| Formula | Case | Method | Remark | Result |
|---|---|---|---|---|
| an extra W atom in amorphous SiOₓ with x = 1.5 | charge +1, mean over cells | r2SCAN+rVV10 on r2SCAN geometries | not checked against measurements; the glass is a bond-switching model; an electronic state is unsure | E_m for migration 10 Å away from the lowest-energy site 2.74 eV |
| amorphous ternary oxide containing gallium and zinc in a mole ratio of 1 to 5 | interstitial H (charge -1) | r2SCAN | not checked against measurements; a learned potential made the glass; without the cell's charged background, about 0.2 eV higher per unit of positive charge; with the core hole its sign may differ; some sites include a lasting rearrangement of the glass; most sites probably have a lower form | average over 27 defect sites of the mean initial-state O 1s core-level binding-energy shift of O atoms within 4 Å of the defect, relative to the same atoms without the defect -0.12 eV; initial-state O 1s core-electron binding energy shift (ΔCEBE) from the same atoms in the defect-free host, averaged over O within 4 Å of the defect, minimum of 27 sites sampled -0.30 eV; maximum over 27 defect sites of the mean initial-state O 1s core-level binding-energy shift of O atoms within 4 Å of the defect, relative to the same atoms without the defect 0.09 eV |
| bare GaN(10-10) surface | Si atom (in H7NSi3; bonded to 2 H and N, and to N of the surface; one of 2 alike) of reacted trisilylamine (split into H7NSi3 (on N) and 2 × H (on Ga)), areal coverage of 1.01 per square nanometer | r2SCAN+rVV10 | other products may be lower | shortest Si–H bond length 1.47 Å; largest bonded Si–H distance 1.56 Å; Si-N bond distance 1.72 Å; distance from adsorbate Si to the bonded surface N atom 1.72 Å; height above the topmost non-hydrogen atom of the adsorbate-free surface 1.6 Å |
| monoclinic HfO2 | N_O–Ta_Hf complex, O site with Hf coordination number 3 and average bond distance 2.08 Å, supercell moment 1 μB for charge +3, 0 μB for charge +2, metastable atomic arrangement for charge +2 | HSE06 | one charge is never the lowest (negative U); the pair isn't bound at some charges; the host also self-traps holes; such energies were too low in their lab check | vertical photoluminescence energy for hole capture at charge +2 0.47 eV; E_opt (vertical), hole photoionization to the valence band from charge +3 3.07 eV |